{"compound": "PbZr2GeO8", "space_group": "I-42m", "method": "the study of doping limits (r2SCAN, against HSE06's band edges)", "p-type doping limit relative to the valence band maximum [eV]": 1.36, "depth of the n-type pinning level below the bottom of the conduction band [eV]": -0.56}
{"compound": "Na2Ba4C12H7", "space_group": "P-3m1", "method": "r2SCAN+rVV10", "enthalpy of formation [eV/atom]": -0.30}
{"compound": "GaAs3O9", "space_group": "Cc", "system": "(133) surface", "method": "r2SCAN meta-GGA", "remark": "perhaps lowered by a distortion", "surface energy [J m⁻²]": 0.95}
{"compound": "ZrTa2C3", "space_group": "C2/c", "method": "r2SCAN meta-GGA", "mean atomic volume [A^3/atom]": 11.7}
{"compound": "Zr2AlSi", "space_group": "Amm2", "method": "r2SCAN meta-GGA", "enthalpy of formation [eV/atom]": -0.78}
{"compound": "ScIn(BO3)2", "space_group": "R-3", "system": "neutral V_{O} defect", "method": "r2SCAN meta-GGA", "net magnetic moment of the vacancy supercell relative to the pristine supercell [Bohr magnetons]": 0.00}
{"compound": "LiVO3", "space_group": "Pnma", "method": "r2SCAN meta-GGA", "mean atomic volume [A^3/atom]": 11.7}
{"compound": "GdIn31As32", "space_group": "P-43m", "method": "r2SCAN+rVV10", "enthalpy of formation [eV/atom]": -0.38}
{"compound": "W4(N2)(N3H)(N3)22", "space_group": "P1", "method": "HSE06+D3", "mean atomic volume [A^3/atom]": 15.3}
{"compound": "Hf3CoPt2Sn3", "space_group": "Imm2", "method": "r2SCAN meta-GGA", "modulus of rigidity [GPa]": 60, "Young's modulus [GPa]": 159}
{"compound": "Mn6VSi11O30", "space_group": "P-1", "method": "r2SCAN+U", "modulus of rigidity [GPa]": 83, "Young's modulus [GPa]": 209}
{"compound": "InNbO3", "space_group": "P2_1/c", "method": "r2SCAN+rVV10", "mean atomic volume [A^3/atom]": 14.2}